Simulation summary

decomposition of AlH(CH3)2* to AlH(CH3)* + CH3* on Cp-covered Al/Ni-terminated NiAl(110) at 3.7 Cp/nm², 1.64 nm² cell / rev-vdW-DF2 (remark: this method missed its lab check on clean surfaces' barriers; the barrier may be far too high, as the path may not begin at the reactant's lowest pose; any barrier to entering the layer is left out) / energy of the transition state relative to the gas-phase reactant -0.76 eV
aqueous [VO(H3SiO4)(H2O)4]⁺, distorted octahedral, doublet, ligand bound by 1 O, protonated at O ×3; ligand, in any protonation state: silicate / ωB97M-V/SMD//B3LYP-D4 with no outer waters / intrinsic atomic orbital charge on V 1.43 e / intrinsic atomic orbital charge on the H3SiO4 ligand -0.49 e / mean intrinsic atomic orbital charge per water ligand 0.15 e / intrinsic atomic orbital charge on the oxo ligand -0.52 e / intrinsic atomic orbital charge on the most positive H 0.447 e / spin population on V 1.11
single N atom adsorbed on monolayer MoTe2 / r2SCAN+rVV10 (remark: this method missed its lab check on barriers; the adatom is metastable, as it's lower once it enters or rearranges the surface; it may sink or react before it hops; a lower route may have been missed; the saddle lies beneath the surface) / hopping diffusion barrier in the easiest direction 1.716 eV
substitutional Ag on the Al site at the Σ3 (112)[1-10] symmetric tilt grain boundary of CsCl-type RhAl, one solute atom per 0.87 nm² / r²SCAN (remark: not checked against measurements) / Rice-Wang change in the work of separation per solute atom (negative if embrittling) (solute at its most stable site on either fracture surface) -0.30 eV / change in the work of separation per area (solute at its most stable site on either fracture surface) -0.06 J/m² / free-surface segregation energy from a substitutional site in bulk RhAl (negative if bound) (solute at its most stable site on either fracture surface) -0.72 eV
cubic BAs, Hf incorporated on the B sublattice (Hf_B), charge -1, Hf relaxed off the site, like an interstitial beside a vacancy / HSE (remark: rough, as its electronic state depends on the k-points) / distance from Hf to B (the nearest B among the neighbors of Hf and of its starting site) 2.16 Å / distance from Hf to B (the 2nd nearest B among the neighbors of Hf and of its starting site) 2.29 Å / distance from Hf to B (the 3rd nearest B among the neighbors of Hf and of its starting site) 2.31 Å / distance from Hf to As (the 2 nearest As among the neighbors of Hf and of its starting site) 2.47 Å / distance from Hf to As (the 3rd nearest As among the neighbors of Hf and of its starting site) 2.49 Å / distance from Hf to As (the 4th nearest As among the neighbors of Hf and of its starting site) 2.60 Å
transformation of surface-bound MoO(NH3)Cl4 into surface-bound MoO(HCl)(NH2)Cl3 on the Mo/N-terminated (001) facet of β-phase Mo2N / harmonic transition-state theory on rev-vdW-DF2 (remark: this method missed its lab check on barriers) / log10 of the backward rate constant in s⁻¹ (300 °C) 10.6
ZrSSe-on-HfSe2 bilayer, AbC AbC stacked, with the ZrSSe layer ordered S-Zr-Se upward, sites lettered from the bottom, anions in capitals, strained to a common lattice / rev-vdW-DF2 (remark: not checked against measurements) / valence band maximum relative to the vacuum above -5.700 eV / conduction band minimum relative to the vacuum above -5.388 eV
Ga_Hf near the a-HfO2/a-In3GaZn2O8 interface, 2.0 Å into the amorphous HfO2 from interface 2, at a site bonded to 7 O, Fermi level at the VBM of amorphous In3GaZn2O8, against α-Ga and hcp Hf / r²SCAN (remark: one site in one model; not checked against measurements) / formation energy (charge +1) 7.02 eV / formation energy (charge -1) 7.73 eV
uncovered (111) face of CoSi2 with a terminal silicon–cobalt–silicon trilayer, I atom (in I3Ti; bonded to Ti) of reacted TiI4 (split into I3Ti (on Co and Si) and I (on Co and Si)), coverage 0.91 per nm² / PBEsol ΔSCF on r2SCAN+rVV10 geometries (remark: its lab check passed, but had no case like this; other products may be lower) / core-level I 3d5/2 binding energy (from the Fermi level, calibrated to one measured line) 618.76 eV
2H-CdS (P6₃mc) doped with Al at 6.25% of the Cd sites (1.2×10²¹ Al per cm³), periodic array of neutral dopants, at the undoped r2SCAN+rVV10 lattice, no spin-orbit coupling / TASK on r2SCAN geometries (remark: not checked against measurements; the Fermi level is uncertain) / Fermi level above the conduction band edge 1.181 eV
amorphous Ga-Zn oxide (Ga:Zn = 1:2), O atom (neighbours Ga at 1.91 Å (which has 4 O), Zn at 1.94 Å (4 O), Zn at 1.99 Å (3 O), Zn at 2.04 Å (4 O); 2.54 Å from the defect) at interstitial H (charge -1; as H on metal; nearest metals Zn at 1.7 Å, Zn at 1.7 Å, Zn at 2.6 Å, Ga at 2.7 Å and Zn at 2.7 Å) / r²SCAN (remark: not checked against measurements; a learned potential made the glass; usually not the lowest form at this charge; without the cell's charged background, about 0.2 eV higher per unit of positive charge; with the core hole its sign may differ) / initial-state O 1s binding-energy shift (relative to its element's mean in the defect-free film) -0.07 eV / initial-state O 1s binding-energy shift (relative to the same atom without the defect) -0.52 eV
hafnium zirconium oxide (HfZrO4) [Pc, No. 7], Sc–N complex (Sc_Hf–N_O), polar orthorhombic phase, Hf and Zr in alternate (001) planes, charge +1, spin 1/2, on the O site with 2 Hf and 1 Zr at a mean 2.11 Å, about C1 symmetry, nucleus: Zr with 6 O at 2.04 to 2.24 Å and 1 N at 2.21 Å, 2.21 Å from the atom with the most spin / DD-PBE0 on HSE06 geometries / quadrupole coupling eQVzz/h of ⁹¹Zr 25.6 MHz / net spin on the atom (in its Voronoi cell) -0.009 electrons
monoclinic HfO2 [P21/c], Ca on Hf's site next to interstitial H, charge 0, spin 1/2, about C1 symmetry, nucleus: Ca with 1 H at 2.18 Å and 7 O at 2.21 to 2.48 Å, part of the defect, 2.48 Å from the atom with the most spin / HSE (remark: this charge is never the stable one; the isotropic part lacks core polarization) / isotropic ⁴³Ca hyperfine coupling a -0.28 MHz / axial ⁴³Ca hyperfine coupling b (A∥ = a + 2b) -1.24 MHz
amorphous oxide of Ga and Zn in the atomic ratio 2:1, Zn atom (neighbours O at 1.93, 1.94, 1.99 and 2.05 Å; nearest metal Zn at 2.68 Å; 2.5 Å from the defect) at interstitial H (charge +1; as a hydroxyl; nearest metals Ga at 2.4 Å, Zn at 2.5 Å, Ga at 2.6 Å, Ga at 3.0 Å and Ga at 3.1 Å) / LAK ΔSCF on r2SCAN geometries (remark: not checked against measurements; a learned potential made the glass; without the cell's charged background, about 0.2 eV higher per unit of positive charge) / core-level Zn 2p binding-energy shift (relative to its element's mean in the defect-free film) 0.13 eV
the reaction Ni(PF3)4(g) + 1/3 Si3H8(g) → NiSi(s) + 4 PF3(g) + 4/3 H2(g) / rev-vdW-DF2 (remark: this method missed its lab check, putting depositions too far uphill) / reaction free energy with each gas at 1 bar (200 °C) -2.40 eV / reaction free energy with each gas at 1 bar (300 °C) -2.97 eV / reaction free energy with each gas at 1 bar (400 °C) -3.53 eV
NiN* + * → Ni* + N* on Al-terminated Ni2Al3(10-11), with * a surface site / rev-vdW-DF2 (remark: this method missed its lab check; the saddle has no imaginary mode on a rigid slab; the saddle is mainly another motion than the bond's breaking) / activation barrier from the adsorbed reactant 0.00 eV